First-principles data

## Li + Li system (two neutral atoms in free space), lowest-energy state found, with respect to the isolated atoms
scalar-relativistic MP2 results
remark: not checked against measurements
E_int at R = 0.6 Å: 29.26 eV
E_int at R = 1.4 Å: 2.510 eV
E_int at R = 1.5 Å: 1.894 eV
E_int at R = 1.6 Å: 1.357 eV
E_int at R = 1.8 Å: 0.502 eV
E_int at R = 2 Å: -0.085 eV

## isolated Na⁰–Cs⁰ atom pair, lowest-energy state found, with respect to the isolated atoms
scalar-relativistic r2SCAN results
remark: not checked against measurements
E_int at R = 0.6 Å: 683.4 eV
E_int at R = 0.7 Å: 424.0 eV
E_int at R = 0.8 Å: 263.2 eV
E_int at R = 0.9 Å: 166.6 eV
E_int at R = 1 Å: 109.4 eV
E_int at R = 1.1 Å: 74.81 eV

## an isolated pair of neutral Ge and I atoms, lowest electronic state found, relative to the separate atoms
scalar-relativistic Hartree-Fock results
remark: not checked against measurements
E_int at R = 0.3 Å: 10102.0 eV
E_int at R = 0.35 Å: 6839.1 eV
E_int at R = 0.4 Å: 4821.7 eV
E_int at R = 0.45 Å: 3390.3 eV
E_int at R = 0.5 Å: 2444.9 eV
E_int at R = 0.6 Å: 1378.1 eV

## an isolated pair of neutral Ca and Rb atoms, lowest electronic state found, relative to the separate atoms
scalar-relativistic MP2 results
remark: not checked against measurements
E_int at R = 0.4 Å: 2601.6 eV
E_int at R = 0.45 Å: 1837.3 eV
E_int at R = 0.5 Å: 1337.3 eV
E_int at R = 0.6 Å: 773.8 eV
E_int at R = 0.7 Å: 487.8 eV
E_int at R = 0.8 Å: 320.3 eV